PBEsol ΔSCF on r2SCAN geometries predicts that Zr on Si's site in β-Si3N4 [P63/m] (charge 0, atom: N with 2 Si at 1.68 to 1.69 Å and 1 Zr at 2.00 Å, 2.0 Å from the defect) (remark: such values missed their lab check) has a N 1s binding energy shift with respect to the corresponding site in the pristine bulk of -0.78 eV and a N 1s core-level binding energy shift relative to the average over N sites in the perfect crystal of -1.07 eV. r2SCAN ΔSCF on r2SCAN+rVV10 geometries predicts that an N atom (in N2O; bonded to N and O) of reacted N2O (turned into CH3N2O (with CH3 from the slab, on Si)) on silylated SiO2 (α-cristobalite, (101) face) with 2.4 –OSi(CH₃)₃ and 2.4 residual OH per nm² (adsorbate coverage of 0.61 per nm²) (remark: not checked against measurements; one of several forms of this termination; other products may be lower) has a core-level N 1s binding-energy shift (relative to N bonded to N and O in gaseous N2O) of -5.77 eV, an initial-state part of the N 1s shift (relative to N bonded to N and O in gaseous N2O) of -3.34 eV and a final-state (screening) part of the N 1s shift (relative to N bonded to N and O in gaseous N2O) of -2.43 eV. PBEsol ΔSCF on r2SCAN geometries gives a N_i-N_i pair in GaN (charge 0, atom: N with 2 N at 1.24 to 1.36 Å and 1 Ga at 1.89 Å, part of the defect) (remark: such values missed their lab check) a N 1s core-level binding energy shift from the defect-free crystal of 3.38 eV. HSE06 ΔSCF on r2SCAN+rVV10 geometries gives an N atom (in C4H12HfN2; bonded to 2 C and Hf, and to Hf of the surface) of the adsorbed product of the step O-H* + O-Hf(NMe2)3* → (O)2Hf(NMe2)2* + HNMe2 (earlier: Hf(NMe2)4 binds at O-H and loses NMe2 as HNMe2) on hydroxylated monoclinic HfO2(-111) surface (2.3 terminal OH/nm², 2.3 bridging OH/nm²) (adsorbate coverage of 0.76 per nm²) (remark: not checked against measurements; the product may have lower forms) a N 1s XPS chemical shift vs. N bonded to 2 C and one Hf in gaseous tetrakis(dimethylamido)hafnium of 0.14 eV.